Calculated properties

Formula  Case  Theory  Remark  Result
amorphous InGaZnO4 of low density (5.53 g/cm³)  O atom (bonded to 1 In and 2 Ga; 2.76 Å from the defect) at an O vacancy (charge 0; the missing O was bonded to 2 In, 1 Ga and 1 Zn; nearest metals Ga at 1.4 Å, Zn at 1.6 Å, In at 2.5 Å, In at 2.9 Å and Ga at 3.1 Å)  r²SCAN  such values missed their lab check; a learned potential made the glass  quadrupole coupling C_Q of ¹⁷O 5.62 MHz; field-gradient asymmetry η 0.68
amorphous In-Ga-Zn-O (In:Ga:Zn = 1:3:6)  O atom (bonded to 1 In, 1 Ga and 1 Zn at 1.80 to 2.06 Å), defect-free quenched configuration #3  r2SCAN with semicore states  such values missed their lab check; a learned potential made the glass  quadrupole coupling C_Q of ¹⁷O 4.40 MHz
amorphous oxide of Ga and Zn in the atomic ratio 1:1  O atom (bonded to 2 Ga and 1 Zn; 3.03 Å from the defect) at an O vacancy holding one H (charge -1; as H on metal; the missing O was bonded to 3 Ga; nearest metals Ga at 1.8 Å, Ga at 1.9 Å, Ga at 2.3 Å, Zn at 3.1 Å and Zn at 3.2 Å)  HSE06 on r2SCAN geometries  such values missed their lab check; a learned potential made the glass; metals trap two of the electrons, and in HSE06 such forms are almost never as stable as charge +1  quadrupole coupling C_Q of ¹⁷O 6.08 MHz
amorphous oxide of In and Ga in the atomic ratio 3:1  O atom (bonded to 4 In; 3.66 Å from the defect) at an O vacancy holding one H (charge +1; as H on metal; the missing O was bonded to 4 In; nearest metals In at 2.0 Å, In at 2.4 Å, In at 2.5 Å, In at 2.6 Å and In at 3.2 Å)  r²SCAN  such values missed their lab check; a learned potential made the glass  quadrupole coupling C_Q of ¹⁷O -1.92 MHz; field-gradient asymmetry η 0.55
amorphous In-Ga-Zn oxide (In:Ga:Zn = 1:3:2)  O atom (bonded to 1 Ga and 3 Zn at 1.82 to 2.02 Å), defect-free, quenched sample 2  LAK on r2SCAN geometries  such values missed their lab check; a learned potential made the glass  quadrupole coupling C_Q of ¹⁷O -2.75 MHz
amorphous oxide of Ga and Zn in the atomic ratio 2:1  O atom (bonded to 2 Ga and 1 Zn at 1.83 to 1.95 Å), defect-free quenched configuration #2  HSE06 on r2SCAN geometries  such values missed their lab check; a learned potential made the glass  quadrupole coupling C_Q of ¹⁷O 4.94 MHz
amorphous In-Ga-Zn-O (In:Ga:Zn = 2:2:1)  O atom (bonded to 3 In and 1 Zn at 2.09 to 2.15 Å), defect-free quenched configuration #2  LAK on r2SCAN geometries  such values missed their lab check; a learned potential made the glass  quadrupole coupling C_Q of ¹⁷O -1.75 MHz
amorphous In-Ga-Zn oxide (In:Ga:Zn = 1:1:2)  O atom (bonded to 4 Zn; 2.90 Å from the defect) at an O vacancy holding one H (charge +1; as H on metal; the missing O was bonded to 1 In, 1 Ga and 2 Zn; nearest metals Zn at 2.0 Å, Zn at 2.0 Å, In at 2.2 Å, Ga at 2.5 Å and Zn at 3.4 Å)  HSE06 on r2SCAN geometries  such values missed their lab check; a learned potential made the glass  quadrupole coupling C_Q of ¹⁷O 3.04 MHz
amorphous Ga2O3  O atom (bonded to 3 Ga; 2.53 Å from the defect) at an O vacancy holding one H (charge -1; as H on metal; the missing O was bonded to 3 Ga; nearest metals Ga at 1.1 Å, Ga at 1.6 Å, Ga at 2.5 Å, Ga at 3.1 Å and Ga at 3.4 Å)  LAK on r2SCAN geometries  such values missed their lab check; a learned potential made the glass; metals trap two of the electrons, and in HSE06 such forms are almost never as stable as charge +1  quadrupole coupling C_Q of ¹⁷O 5.04 MHz
amorphous In-Ga-Zn-O (In:Ga:Zn = 10:1:1)  O atom (bonded to 3 In; 3.06 Å from the defect) at an O vacancy holding one H (charge -1; as H on metal; the missing O was bonded to 4 In; nearest metals In at 2.2 Å, In at 2.2 Å, In at 2.2 Å, In at 2.3 Å and In at 3.6 Å)  LAK on r2SCAN geometries  such values missed their lab check; a learned potential made the glass; it may ionize in a larger cell; metals trap two of the electrons, and in HSE06 such forms are almost never as stable as charge +1  quadrupole coupling C_Q of ¹⁷O 4.24 MHz
amorphous In-Ga-Zn-O (In:Ga:Zn = 4:2:3)  O atom (bonded to 3 In and 1 Ga; 2.50 Å from the defect) at interstitial H (charge +1; as a hydroxyl; nearest metals Ga at 2.4 Å, Zn at 2.5 Å, In at 2.5 Å, Zn at 2.7 Å and In at 2.7 Å)  LAK on r2SCAN geometries  such values missed their lab check; a learned potential made the glass; the sign means little, as η is near 1  quadrupole coupling C_Q of ¹⁷O -2.83 MHz
amorphous oxide of In and Zn in the atomic ratio 5:1  O atom (bonded to 2 In and 2 Zn; 3.46 Å from the defect) at interstitial H (charge +1; as a hydroxyl; nearest metals In at 2.6 Å, In at 2.7 Å, In at 2.7 Å, In at 2.8 Å and In at 3.0 Å)  r²SCAN  such values missed their lab check; a learned potential made the glass  quadrupole coupling C_Q of ¹⁷O -2.60 MHz; field-gradient asymmetry η 0.58
amorphous In-Zn oxide (In:Zn = 1:5)  O atom (bonded to 1 In and 3 Zn at 1.96 to 2.24 Å), defect-free, quenched sample 1  LAK on r2SCAN geometries  such values missed their lab check; a learned potential made the glass  quadrupole coupling C_Q of ¹⁷O -1.64 MHz
amorphous oxide of In and Ga in the atomic ratio 1:1  O atom (bonded to 3 Ga; 3.03 Å from the defect) at an O vacancy (charge +2; the missing O was bonded to 1 In and 2 Ga; nearest metals Ga at 1.7 Å, Ga at 1.8 Å, In at 2.1 Å, Ga at 3.0 Å and Ga at 3.2 Å)  r²SCAN  such values missed their lab check; a learned potential made the glass  quadrupole coupling C_Q of ¹⁷O 5.67 MHz; field-gradient asymmetry η 0.34
amorphous oxide of In and Zn in the atomic ratio 1:3  O atom (bonded to 2 In and 2 Zn; to 2 In and 3 Zn without the defect; 2.84 Å from the defect) at interstitial H (charge -1; as a hydroxyl; nearest metals Zn at 2.3 Å, Zn at 2.4 Å, In at 2.7 Å, Zn at 2.7 Å and Zn at 2.8 Å)  HSE06 on r2SCAN geometries  such values missed their lab check; a learned potential made the glass; it may ionize in a larger cell; metals trap two of the electrons, and in HSE06 such forms are almost never as stable as charge +1  quadrupole coupling C_Q of ¹⁷O -1.43 MHz
amorphous In-Ga-Zn-O (In:Ga:Zn = 3:2:1)  O atom (bonded to 3 In; 2.91 Å from the defect) at an O vacancy (charge +2; the missing O was bonded to 2 In and 1 Ga; nearest metals In at 2.2 Å, Ga at 2.3 Å, In at 2.6 Å, In at 3.0 Å and Ga at 3.4 Å)  LAK on r2SCAN geometries  such values missed their lab check; a learned potential made the glass  quadrupole coupling C_Q of ¹⁷O 4.19 MHz
amorphous oxide of In and Zn in the atomic ratio 1:1  O atom (bonded to 2 In and 2 Zn at 1.91 to 2.18 Å), defect-free quenched configuration #2  r2SCAN with semicore states  such values missed their lab check; a learned potential made the glass  quadrupole coupling C_Q of ¹⁷O 1.42 MHz
amorphous In-Ga-Zn oxide (In:Ga:Zn = 3:1:2)  O atom (bonded to 2 In and 1 Zn; 3.30 Å from the defect) at an O vacancy holding one H (charge -1; as H on metal; the missing O was bonded to 1 In, 1 Ga and 2 Zn; nearest metals Zn at 1.9 Å, Ga at 1.9 Å, Zn at 2.4 Å, In at 3.2 Å and Ga at 3.4 Å)  LAK on r2SCAN geometries  such values missed their lab check; a learned potential made the glass; it may ionize in a larger cell; metals trap two of the electrons, and in HSE06 such forms are almost never as stable as charge +1  quadrupole coupling C_Q of ¹⁷O 4.44 MHz
amorphous oxide of In and Ga in the atomic ratio 1:5  O atom (bonded to 2 In and 2 Ga; 3.28 Å from the defect) at an O vacancy holding one H (charge +1; as H on metal; the missing O was bonded to 1 In and 3 Ga; nearest metals Ga at 2.0 Å, In at 2.3 Å, Ga at 2.4 Å, Ga at 2.9 Å and In at 3.6 Å)  LAK on r2SCAN geometries  such values missed their lab check; a learned potential made the glass  quadrupole coupling C_Q of ¹⁷O 3.54 MHz
amorphous In2O3  O atom (bonded to 3 In; 3.91 Å from the defect) at interstitial H (charge -1; as a hydroxyl; nearest metals In at 2.6 Å, In at 2.6 Å, In at 2.8 Å, In at 2.9 Å and In at 3.0 Å)  LAK on r2SCAN geometries  such values missed their lab check; a learned potential made the glass; it may ionize in a larger cell; metals trap two of the electrons, and in HSE06 such forms are almost never as stable as charge +1; includes a lasting rearrangement of the glass  quadrupole coupling C_Q of ¹⁷O 4.50 MHz
amorphous In-Ga-Zn-O (In:Ga:Zn = 1:1:4)  O atom (bonded to 1 Ga and 3 Zn; 3.28 Å from the defect) at an O vacancy (charge 0; the missing O was bonded to 1 In and 3 Zn; nearest metals Zn at 1.5 Å, Zn at 1.7 Å, Zn at 1.8 Å, In at 2.3 Å and Zn at 3.3 Å)  HSE06 on r2SCAN geometries  such values missed their lab check; a learned potential made the glass  quadrupole coupling C_Q of ¹⁷O -3.03 MHz
amorphous In-Ga-Zn-O (In:Ga:Zn = 1:2:1)  O atom (bonded to 3 In and 1 Ga at 2.04 to 2.22 Å), defect-free quenched configuration #4  HSE06 on r2SCAN geometries  such values missed their lab check; a learned potential made the glass  quadrupole coupling C_Q of ¹⁷O 1.44 MHz
amorphous In-Ga-Zn-O (In:Ga:Zn = 5:1:6)  O atom (bonded to 4 In; 2.85 Å from the defect) at an O vacancy (charge +2; the missing O was bonded to 3 In; nearest metals In at 2.3 Å, In at 2.5 Å, In at 3.0 Å, In at 3.2 Å and In at 3.3 Å)  r²SCAN  such values missed their lab check; a learned potential made the glass; includes a lasting rearrangement of the glass  quadrupole coupling C_Q of ¹⁷O 5.13 MHz; field-gradient asymmetry η 0.35
amorphous In-Ga-Zn-O (In:Ga:Zn = 5:1:3)  O atom (bonded to 2 In and 2 Zn; 2.34 Å from the defect) at interstitial H (charge -1; as H on metal; nearest metals In at 1.8 Å, Zn at 1.9 Å, In at 2.3 Å, Ga at 2.5 Å and Zn at 3.4 Å)  HSE06 on r2SCAN geometries  such values missed their lab check; a learned potential made the glass; usually not the lowest form at this charge  quadrupole coupling C_Q of ¹⁷O 2.70 MHz
amorphous In-Ga-Zn oxide (In:Ga:Zn = 4:1:1)  O atom (bonded to 3 In and 1 Zn; 2.46 Å from the defect) at interstitial H (charge +1; as a hydroxyl; nearest metals Ga at 2.4 Å, In at 2.6 Å, In at 2.6 Å, In at 2.9 Å and Ga at 3.2 Å)  r²SCAN  such values missed their lab check; a learned potential made the glass  quadrupole coupling C_Q of ¹⁷O 1.94 MHz; field-gradient asymmetry η 0.55
amorphous In-Ga-Zn-O (In:Ga:Zn = 2:3:1)  O atom (bonded to 1 In, 1 Ga and 2 Zn; 3.20 Å from the defect) at an O vacancy holding one H (charge -1; as H on metal; the missing O was bonded to 1 In, 2 Ga and 1 Zn; nearest metals Zn at 1.5 Å, Ga at 1.8 Å, Ga at 2.1 Å, Zn at 2.6 Å and In at 3.6 Å)  LAK on r2SCAN geometries  such values missed their lab check; a learned potential made the glass; metals trap two of the electrons, and in HSE06 such forms are almost never as stable as charge +1  quadrupole coupling C_Q of ¹⁷O 4.35 MHz
amorphous oxide of Ga and Zn in the atomic ratio 5:1  O atom (bonded to 2 Ga and 1 Zn; 3.52 Å from the defect) at interstitial H (charge -1; as a hydroxyl; nearest metals Ga at 2.3 Å, Zn at 2.4 Å, Ga at 2.5 Å, Ga at 2.6 Å and Ga at 2.7 Å)  HSE06 on r2SCAN geometries  such values missed their lab check; a learned potential made the glass; metals trap two of the electrons, and in HSE06 such forms are almost never as stable as charge +1; includes a lasting rearrangement of the glass  quadrupole coupling C_Q of ¹⁷O 4.62 MHz
amorphous In-Ga-Zn-O (In:Ga:Zn = 2:1:1)  O atom (bonded to 3 In; 3.12 Å from the defect) at an O vacancy holding two H (charge +2; as one H on metal and a hydroxyl; the missing O was bonded to 4 In; nearest metals In at 2.0 Å, In at 2.3 Å, In at 2.4 Å, In at 2.7 Å and In at 3.6 Å)  HSE06 on r2SCAN geometries  such values missed their lab check; a learned potential made the glass  quadrupole coupling C_Q of ¹⁷O 5.10 MHz
amorphous oxide of In and Zn in the atomic ratio 2:1  O atom (bonded to 3 In at 2.08 to 2.14 Å), defect-free quenched configuration #2  LAK on r2SCAN geometries  such values missed their lab check; a learned potential made the glass  quadrupole coupling C_Q of ¹⁷O 3.73 MHz